When Al3Ti-on-Al3Ti(110) thermal ALD (Al termination, Ti(CH3CH(CH3)O)4 first, Al(CH3)3 second, H2 third) (doses: 10 Pa for 2 s then 100 Pa for 10 s then 100 Pa for 10 s, with 5 s purges) is calculated with a mean-field microkinetic model on optB88-vdW//rev-vdW-DF2 (worse than guessing on published processes) (remark: this model missed its lab check; the model has no sink for the precursor's carbon, so any that stays limits growth; saturation is unsure, as dense layers rebuild the surface; no growth of Al3Ti, with solid Al2O3 favoured; that may be false, as this functional puts deposition too far uphill; not yet steady), the net Al GPC at 300 °C is 0.00 atoms/nm² and the net Ti GPC at 300 °C is 0.00 atoms/nm².
We ran rev-vdW-DF2 on Al(C2H5)3 adsorbed on Al-terminated θ-CuAl2(001) precovered with 8.2 Cl per nm² (1.46 nm² cell) (remark: the surface itself rearranges) and found that its intra-adsorbate Al–C bond length is 1.99 Å and its longest C-C bond length in the adsorbate is 1.54 Å.
We ran r²SCAN+rVV10 on the etch step (*O)2SiF2 + HBr(g) → (*O)SiBrF2 + *OH (HBr breaking the Si-O back bond; once the site has reacted with 1 HF) on α-cristobalite SiO2(101) with 4.9 single silanols per nm² (1.63 nm² cell) and found that its ZPE correction to Ea (adsorbed state → TS) is 0.00 eV, its zero-point vibrational energy (ZPVE) contribution to the transition state energy relative to isolated reactants is 0.04 eV, its ZPE correction to E_ads (before reaction) is 0.05 eV and its ZPE correction to the reaction energy (separated reactants → product) is 0.13 eV.
We ran PBEsol+SOC + Landauer transport on the bcc Ta(110) / fcc Al(111) junction (listed from the bottom up, matched at 5:6 surface cells, strained by up to 2.3%, each crystal's close-packed rows turned from the last one's by 19°) (remark: the same calculation in r2SCAN missed its lab check; an idealized interface) and found that its AR is 1.01 fΩ m², its average reflection probability R for electrons incident from the lower Ta side is 64.4 %, its average electron reflection coefficient, incident from the top Al is 59.3 % and its specific Landauer conductance (per unit area) is 0.6152 ×10¹⁵ S/m².
We ran RPBE ΔSCF on r²SCAN+rVV10 geometries on a Sn atom (bonded to 4 I) of gaseous tin tetraiodide (SnI4) (single molecule in vacuum) and found that its core-level Sn 3d5/2 binding-energy shift (relative to Sn bonded to 4 C in gaseous SnMe4) is 2.42 eV.
When B1-phase GaN with Dy occupying 33.3% of cation sites (0 GPa, Ga32Dy16N48 quasirandom supercell, single configuration) is calculated with PBEsol (remark: the same calculation in r2SCAN+rVV10 missed its lab check), the relative energy with respect to the wurtzite phase is 402.3 meV per formula unit.
We ran LC-ωPBE-D3(BJ)/SMD//B3LYP-D4 with no outer waters and a literature proton hydration energy on the aqueous speciation reaction [Mo(OH)4(H2O)2] + Cl⁻ + H⁺ = [MoCl(OH)3(H2O)2] + H2O (remark: not checked against measurements, and ωB97M-V/SMD's mean absolute error on binding constants is 8.1 log units) and found that its log K at 25 °C is 15.5.
When the reaction Hf(NEtMe)4 → C12H31HfN4* + H* (by C-H scission; Hf(NEtMe)4 = tetrakis(ethylmethylamido)hafnium) at a full inhibitor layer of aniline (bound by aniline → C6H6N* + ½ H2; 1.9 per nm²), less one molecule per cell, on bare Ru(0001) (1.57 nm² cell, gas at 10 Pa) is calculated with transition-state theory on r²SCAN+rVV10 (remark: not checked against measurements; with estimated vibrations), the Arrhenius activation energy at 250 °C, relative to the adsorbed state is 0.54 eV, the log10(A / s⁻¹) for the reaction from the adsorbed state at 250 °C is 13.1, the log k (base 10, k in s⁻¹) for the surface reaction from the adsorbed state at 250 °C is 7.9, the log10 kr (reverse reaction, kr in s⁻¹) at 250 °C is 6.1 and the log10 of the reactive sticking probability at 250 °C is 0.0.